| Formula | Symmetry | System | Functional | Remark | Result | experiment |
|---|---|---|---|---|---|---|
| Ba2CaUO6 | P21/c | - | r2SCAN meta-GGA | - | volume 16.4 Å³/atom | - |
| rhombohedral SnInTe | R$\bar{3}$m | - | r2SCAN meta-GGA | - | bulk modulus 20 GPa | - |
| rhombohedral MgLi$_{6}$(40$\bar{4}$1) surface | R$\bar{3}$ | - | r2SCAN meta-GGA | perhaps lowered by a distortion | surface energy 0.57 J/m2 | - |
| trigonal Al$_{4}$Ca$_{3}$Si$_{6}$(10$\bar{1}$5) surface | P$\bar{3}$m1 | - | r2SCAN meta-GGA | - | surface energy 0.89 J/m2 | - |
| tetragonal AlCu$_{2}$BS$_{4}$ | I$\bar{4}$ | temperature: 300, mass of: Cu, mass: 27.0 | Boltzmann equation in r²SCAN+rVV10, with Cu's mass set to 27 | - | share of the lattice thermal conductivity that is tunnelling between modes at 300 K by the Boltzmann equation in r2SCAN, with one element's mass changed 2.00 %; share of the heat-carrying phonons' scattering that is by four-phonon collisions at 300 K by the Boltzmann equation in r2SCAN, with one element's mass changed 7.0 %; free path beyond which half of the heat is carried at 300 K by the Boltzmann equation in r2SCAN, with one element's mass changed 124.4 nm; lattice thermal conductivity along a at 300 K by the Boltzmann equation in r2SCAN, with one element's mass changed 11.40 W/(m K); lattice thermal conductivity along b at 300 K by the Boltzmann equation in r2SCAN, with one element's mass changed 11.40 W/(m K); lattice thermal conductivity along c at 300 K by the Boltzmann equation in r2SCAN, with one element's mass changed 12.64 W/(m K) | - |
| cubic zinc oxide (ZnO) | F$\bar{4}$3m | - | r2SCAN meta-GGA | - | lattice thermal conductivity in its best direction at 300 K by the Boltzmann equation in r2SCAN 52.96 W/(m K) | - |
| monoclinic RhNiB | C2/m | - | r²SCAN, with independent particles | - | film's extinction coefficient k at 365 nm 2.39; film's refractive index n at 365 nm 2.56 | - |
| tetragonal AlZn$_{2}$Hf | P4/mmm | - | r2SCAN meta-GGA | - | net magnetic moment 0.00 μB/atom | - |
| tetragonal ZnSc$_{2}$Ge$_{2}$(201) surface | P4/mbm | - | r2SCAN meta-GGA | - | work function 4.07 eV | - |
| rhombohedral indium fluoride (InF$_{3}$) | R$\bar{3}$c | (01$\bar{1}$5)-oriented surface | r²SCAN+rVV10 | may be polar | surface energy 1.16 J/m2 | - |
| Ru2Si | Pnma | - | DFT-LDA | - | density 10.09 g/cm³; energy above competing phases 51 meV/atom; states at Fermi level 0.72 per eV per atom | density = 9.75 g/cm³ (orthorhombic) |
| rhombohedral In$_{2}$MgN$_{2}$ | R$\bar{3}$m | - | r2SCAN meta-GGA | - | density 6.43 g/cm³; energy above competing phases 12 meV/atom; cohesive energy 3.57 eV/atom | - |
| Cs2IrOCl5 | I4mm | - | r2SCAN meta-GGA | - | bulk modulus 12 GPa | - |
| B2F4 | P21/c | - | HSE06 hybrid DFT | - | theoretical band gap 6.76 eV | - |
| orthorhombic Sn$_{4}$Pt | Ccce | - | r2SCAN meta-GGA | - | shear modulus 36 GPa; Young's modulus 92 GPa | - |
| rhombohedral Al$_{6}$C$_{3}$N$_{2}$ | R$\bar{3}$m | - | Boltzmann equation in the hybrid HSE06 | - | share of the lattice thermal conductivity that is tunnelling between modes at 300 K by the Boltzmann equation in HSE06 1.12 %; ratio of the best direction's lattice thermal conductivity to the worst's at 300 K by the Boltzmann equation in HSE06 1.57; lattice thermal conductivity in its worst direction at 300 K by the Boltzmann equation in HSE06 29.69 W/(m K); mean width of the phonons, as a share of their frequency, at 300 K by the Boltzmann equation in HSE06 0.75 %; mean lattice thermal conductivity at 300 K by the Boltzmann equation in HSE06 40.89 W/(m K); mean lattice thermal conductivity in HSE06 at 300 K in grains of 20 nm 12.5 W/(m K) | - |
| La2Mn2O3Se2 | I4/mmm | (105) surface | r2SCAN meta-GGA | - | surface energy 0.75 J/m2 | - |
| Ca2YSe3 | P-3m1 | - | DFT (PBEsol) | - | net magnetic moment 0.00 μB/atom | - |
| Ga3O3(AsO4) | R3m | - | TASK | - | theoretical band gap 4.54 eV | - |
| tetragonal Nb$_{2}$SrKO$_{6}$ | P4/mmm | - | r2SCAN meta-GGA | - | volume 12.9 Å³/atom | - |
| D03 Co$_{3}$Fe | - | - | r2SCAN meta-GGA | - | mean ε2 of the transitions between bands from 800 to 2500 nm 9.2; mean absorption of a small sphere in water from 700 to 1350 nm 5.7 μm² per μm³; mean absorption of a small sphere in water from 400 to 700 nm 15.7 μm² per μm³ | - |
| Ca4Bi2O | I4/mmm | gap: G0W0, wavelength: 365, period: 100, width: 30, height: 150 | Meep, on r²SCAN+rVV10 with the gap of G₀W₀@r²SCAN | - | wire-grid extinction ratio at 365 nm 19.9 dB; wire-grid transmittance at 365 nm 70 % | - |
| rhombohedral LuNaTe$_{2}$ | R$\bar{3}$m | - | AMSET without the carriers' screening of phonons (r²SCAN's bands fitted to HSE06's, with spin-orbit coupling) | - | share of polar phonons in the pure crystal's scattering of electrons at 600 K 98 %; ratio of the best axis's peak power factor with electrons at 600 K by AMSET to the worst axis's at that doping 3.2; peak power factor with electrons at 600 K by AMSET along the best axis 16.6 μW/(cm K²); conductivity with 10¹⁹ electrons per cm³ at 600 K by AMSET 23 S/cm; mobility with 10¹⁹ electrons per cm³ at 600 K by AMSET 14 cm²/(V s) | - |
| quadruple perovskite strontium copper titanate | - | - | r²SCAN+U | - | share of the heat-carrying phonons' scattering that is by four-phonon collisions at 300 K by the Boltzmann equation in r2SCAN+U 8.0 % | - |
| Sr4Ni3O9 | P321 | - | r²SCAN+U | - | volume 12.5 Å³/atom | - |
| trigonal BaRb$_{2}$O$_{2}$ | P$\bar{3}$m1 | - | r²SCAN+rVV10 | - | theoretical band gap 1.58 eV | - |
| cubic Ga$_{2}$V$_{3}$N | P4$_{1}$32 | - | r2SCAN meta-GGA | - | formation energy -0.69 eV/atom | - |
| orthorhombic gallium vanadate (GaVO$_{4}$) | Cmcm | temperature: 300 | r²SCAN+U | - | lattice thermal conductivity in its best direction at 300 K by the Boltzmann equation in r2SCAN+U 15.19 W/(m K); mean lattice thermal conductivity with one isotope of each element at 300 K by the Boltzmann equation in r2SCAN+U 12.75 W/(m K); share of the heat-carrying phonons' scattering that is by four-phonon collisions at 300 K by the Boltzmann equation in r2SCAN+U 3.6 %; free path beyond which half of the heat is carried at 300 K by the Boltzmann equation in r2SCAN+U 54.7 nm; lattice thermal conductivity along a at 300 K by the Boltzmann equation in r2SCAN+U 15.19 W/(m K); lattice thermal conductivity along b at 300 K by the Boltzmann equation in r2SCAN+U 11.80 W/(m K) | - |
| orthorhombic barium vanadium sulfide(110) surface | Cmc2$_{1}$ | - | r2SCAN meta-GGA | - | surface energy 0.32 J/m2 | - |
| cubic OsSr$_{2}$H$_{6}$ | Fm$\bar{3}$m | temperature: 300 | Boltzmann equation in the hybrid HSE06 | - | mean lattice thermal conductivity at 300 K by the Boltzmann equation in HSE06 12.74 W/(m K); lattice thermal conductivity in its worst direction at 300 K by the Boltzmann equation in HSE06 12.74 W/(m K); ratio of the best direction's lattice thermal conductivity to the worst's at 300 K by the Boltzmann equation in HSE06 1.00; mean width of the phonons, as a share of their frequency, at 300 K by the Boltzmann equation in HSE06 2.58 %; share of the lattice thermal conductivity that is tunnelling between modes at 300 K by the Boltzmann equation in HSE06 1.14 % | - |
| SbSiTe₃ | R3̄ | - | HSE06 with spin-orbit coupling where it matters, over all directions | - | mean electron effective mass 0.15 m_e | - |
| SnSb3 | R-3m | - | r2SCAN meta-GGA | - | energy above competing phases 44 meV/atom; cohesive energy 2.69 eV/atom; states at Fermi level 0.39 per eV per atom | - |